{"formula": "amorphous InGaZnO4 (a-InGaZnO4)", "case": "O atom (bonded to 1 Ga and 2 Zn; to 2 Ga and 1 Zn without the defect; 2.40 Å from the defect) at an O vacancy (charge +2; the missing O was bonded to 1 In, 1 Ga and 2 Zn; nearest metals Zn at 2.2 Å, Zn at 2.4 Å, In at 2.4 Å, Ga at 3.0 Å and In at 3.6 Å)", "xc": "LAK on r2SCAN geometries", "remark": "such values missed their lab check; a learned potential made the glass; includes a lasting rearrangement of the glass", "quadrupole coupling C_Q of ¹⁷O [MHz]": 5.06}